Computed values

| Compound | System | Method | Remark | Result |
|---|---|---|---|---|
| gaseous CoH(cod)⁻ | doublet, anion of: (1,5-cyclooctadiene)hydridocobalt | ωB97M-V//ωB97X-D3(BJ) | spin-contaminated | E_elec(S = 3/2) − E_elec(S = 1/2) 0.26 eV |
| In-Zn-O in the amorphous phase (In:Zn at. ratio 1:2) | Zn atom (bonded to 4 O at 1.90 to 2.25 Å), defect-free, melt-quenched sample 7 | HSE06 on r2SCAN geometries | such values missed their lab check; a learned potential made the glass | ⁶⁷Zn C_Q 39.6 MHz |
| TiN(111) with a full layer of O where the next N would be and H on 1/3 of those O | band of the Si-O stretch of O bonded to Si and three Ti (mixed with the symmetric Ti-O stretch of O bonded to Si and three Ti; one mode per cell) at the reacting site after the step O-H* + SiMe3(NMe2) → O-SiMe3* + HNMe2, cell area 0.9 nm² | rev-vdW-DF2 | an idealized termination; the product may have lower forms | avg. bond length (stretching bonds) 1.739 angstrom |
| hydroxyl-covered monoclinic ZrO₂(1̄11) with a bridging OH density of 4.5 × 10¹⁴ cm⁻² | F atom (bonded to Si, and to Zr of the surface; one of 2 alike) of intact adsorbed SiF4, θ = 0.75 nm⁻² | HSE06 ΔSCF on r2SCAN+rVV10 geometries | not checked against measurements; a bond of the surface opens | F 1s XPS chemical shift referenced to the F atom bonded to Si in the free SiF₄ molecule -4.46 eV |